With DFT (r2SCAN), we obtain for tetragonal Sn<sub>3</sub>Rh<sub>4</sub>La<sub>2</sub>As (P-4m2) (remark: metallic, and in good metals electrons carry most of the heat) a Pugh ratio (K/G) of 3.49, a compressional wave velocity of 4.39 km s⁻¹, a v<sub>t</sub> of 2.00 km s⁻¹, a mean acoustic wave velocity of 2.25 km s⁻¹, a Debye temperature (Θ<sub>D</sub>) of 242 K and a minimum phonon thermal conductivity of 0.61 W m⁻¹ K⁻¹.

With DFT (r2SCAN), we obtain for orthorhombic Ni<sub>3</sub>Ca<sub>2</sub>Ge<sub>2</sub> (Pmma) (remark: metallic, and in good metals electrons carry most of the heat) a Pugh ratio (K/G) of 1.96, a compressional wave velocity of 5.13 km s⁻¹, a v<sub>t</sub> of 2.83 km s⁻¹, a mean acoustic wave velocity of 3.15 km s⁻¹, a Debye temperature (Θ<sub>D</sub>) of 359 K and a minimum phonon thermal conductivity of 0.88 W m⁻¹ K⁻¹.

Calculations on NbCuGe (P4/nmm) with DFT (r2SCAN) (remark: metallic, and in good metals electrons carry most of the heat) yield a Pugh ratio (K/G) of 2.15, a compressional wave velocity of 5.80 km s⁻¹, a v<sub>t</sub> of 3.11 km s⁻¹, a mean acoustic wave velocity of 3.47 km s⁻¹, a Debye temperature (Θ<sub>D</sub>) of 421 K and a minimum phonon thermal conductivity of 1.1 W m⁻¹ K⁻¹.

With DFT (r2SCAN), we obtain for monoclinic IrSi<sub>3</sub>P<sub>3</sub> (P2<sub>1</sub>) a Pugh ratio (K/G) of 1.44, a compressional wave velocity of 7.26 km s⁻¹, a v<sub>t</sub> of 4.36 km s⁻¹, a mean acoustic wave velocity of 4.82 km s⁻¹, a Debye temperature (Θ<sub>D</sub>) of 562 K and a minimum phonon thermal conductivity of 1.4 W m⁻¹ K⁻¹.

With r2SCAN+rVV10, we obtain for trigonal CaSr<sub>2</sub>S<sub>3</sub> (P-3m1) a Pugh ratio (K/G) of 1.50, a compressional wave velocity of 5.67 km s⁻¹, a v<sub>t</sub> of 3.37 km s⁻¹, a mean acoustic wave velocity of 3.73 km s⁻¹, a Debye temperature (Θ<sub>D</sub>) of 377 K and a minimum phonon thermal conductivity of 0.79 W m⁻¹ K⁻¹.

With r2SCAN+rVV10, we obtain for monoclinic InCd<sub>2</sub>AgS<sub>4</sub> (Cm) a Pugh ratio (K/G) of 4.08, a compressional wave velocity of 4.02 km s⁻¹, a v<sub>t</sub> of 1.73 km s⁻¹, a mean acoustic wave velocity of 1.95 km s⁻¹, a Debye temperature (Θ<sub>D</sub>) of 200 K and a minimum phonon thermal conductivity of 0.49 W m⁻¹ K⁻¹.

Calculations on tetragonal CdCeAsO (P4/nmm) with DFT (r2SCAN) yield a Pugh ratio (K/G) of 1.89, a compressional wave velocity of 4.04 km s⁻¹, a v<sub>t</sub> of 2.25 km s⁻¹, a mean acoustic wave velocity of 2.51 km s⁻¹, a Debye temperature (Θ<sub>D</sub>) of 274 K and a minimum phonon thermal conductivity of 0.64 W m⁻¹ K⁻¹.

Calculations on orthorhombic BiPdBaSb (Cmcm) with r2SCAN+rVV10 (remark: metallic, and in good metals electrons carry most of the heat) yield a Pugh ratio (K/G) of 2.57, a compressional wave velocity of 3.34 km s⁻¹, a v<sub>t</sub> of 1.69 km s⁻¹, a mean acoustic wave velocity of 1.89 km s⁻¹, a Debye temperature (Θ<sub>D</sub>) of 183 K and a minimum phonon thermal conductivity of 0.39 W m⁻¹ K⁻¹.

With r2SCAN+rVV10, we obtain for orthorhombic GdNaCs<sub>2</sub>P<sub>2</sub> (Ibam) a Pugh ratio (K/G) of 2.14, a compressional wave velocity of 3.09 km s⁻¹, a v<sub>t</sub> of 1.66 km s⁻¹, a mean acoustic wave velocity of 1.85 km s⁻¹, a Debye temperature (Θ<sub>D</sub>) of 171 K and a minimum phonon thermal conductivity of 0.34 W m⁻¹ K⁻¹.

Calculations on orthorhombic Zn<sub>2</sub>Pt<sub>3</sub>Mg<sub>3</sub> (Immm) with DFT (r2SCAN) (remark: metallic, and in good metals electrons carry most of the heat) yield a Pugh ratio (K/G) of 2.25, a compressional wave velocity of 4.33 km s⁻¹, a v<sub>t</sub> of 2.29 km s⁻¹, a mean acoustic wave velocity of 2.56 km s⁻¹, a Debye temperature (Θ<sub>D</sub>) of 307 K and a minimum phonon thermal conductivity of 0.81 W m⁻¹ K⁻¹.

As measured, KTaO3 (Pm-3m) has a Debye temperature of 594 K (cubic perovskite, from elastic constants). Calculations on KTaO3 (Pm-3m) with DFT (r2SCAN) yield a Pugh ratio (K/G) of 1.55, a compressional wave velocity of 7.46 km s⁻¹, a v<sub>t</sub> of 4.40 km s⁻¹, a mean acoustic wave velocity of 4.87 km s⁻¹, a Debye temperature (Θ<sub>D</sub>) of 621 K and a minimum phonon thermal conductivity of 1.7 W m⁻¹ K⁻¹.

Calculations on orthorhombic Al<sub>5</sub>Ru<sub>6</sub>Fe (Immm) with DFT (r2SCAN) (remark: metallic, and in good metals electrons carry most of the heat) yield a Pugh ratio (K/G) of 1.79, a compressional wave velocity of 6.85 km s⁻¹, a v<sub>t</sub> of 3.88 km s⁻¹, a mean acoustic wave velocity of 4.32 km s⁻¹, a Debye temperature (Θ<sub>D</sub>) of 544 K and a minimum phonon thermal conductivity of 1.5 W m⁻¹ K⁻¹.

With DFT (r2SCAN), we obtain for Sc2CoPdC (P4/mmm) (remark: metallic, and in good metals electrons carry most of the heat) a Pugh ratio (K/G) of 2.06, a compressional wave velocity of 6.15 km s⁻¹, a v<sub>t</sub> of 3.34 km s⁻¹, a mean acoustic wave velocity of 3.73 km s⁻¹, a Debye temperature (Θ<sub>D</sub>) of 450 K and a minimum phonon thermal conductivity of 1.2 W m⁻¹ K⁻¹.

Calculations on tetragonal PdTi<sub>5</sub> (P4/mmm) with DFT (r2SCAN) (remark: metallic, and in good metals electrons carry most of the heat) yield a Pugh ratio (K/G) of 3.34, a compressional wave velocity of 5.35 km s⁻¹, a v<sub>t</sub> of 2.47 km s⁻¹, a mean acoustic wave velocity of 2.79 km s⁻¹, a Debye temperature (Θ<sub>D</sub>) of 324 K and a minimum phonon thermal conductivity of 0.88 W m⁻¹ K⁻¹.

With DFT (r2SCAN), we obtain for cubic SnCa<sub>6</sub>O<sub>8</sub> (Fm-3m) a Pugh ratio (K/G) of 1.53, a compressional wave velocity of 7.35 km s⁻¹, a v<sub>t</sub> of 4.34 km s⁻¹, a mean acoustic wave velocity of 4.81 km s⁻¹, a Debye temperature (Θ<sub>D</sub>) of 589 K and a minimum phonon thermal conductivity of 1.5 W m⁻¹ K⁻¹.

Calculations on tetragonal CuRhNi<sub>2</sub> (P4/mmm) with DFT (r2SCAN) (remark: metallic, and in good metals electrons carry most of the heat) yield a Pugh ratio (K/G) of 2.16, a compressional wave velocity of 5.80 km s⁻¹, a v<sub>t</sub> of 3.10 km s⁻¹, a mean acoustic wave velocity of 3.47 km s⁻¹, a Debye temperature (Θ<sub>D</sub>) of 455 K and a minimum phonon thermal conductivity of 1.3 W m⁻¹ K⁻¹.